When PbCd3Se4 in Pm-3m is calculated with HSE06 hybrid DFT (remark: doubtful: the cell and its end members may not have kept one structure), the energy of mixing from PbSe and CdSe in the Fm-3m structure is 47.72 meV/atom.